1. NaSr<sub>4</sub>SnSe<sub>3</sub>S in Pmmn, #59: r2SCAN meta-GGA bulk modulus B 37 GPa
2. ScHf<sub>2</sub>TaC<sub>4</sub> in P4/mmm, #123: r2SCAN meta-GGA bulk modulus B 243 GPa
3. Ru<sub>5</sub>Os<sub>3</sub>PdPt in R3m, #160: r2SCAN meta-GGA bulk modulus B 330 GPa
4. AgNb<sub>3</sub>Se<sub>6</sub> in Cmc2<sub>1</sub>, #36: r2SCAN meta-GGA bulk modulus B 49 GPa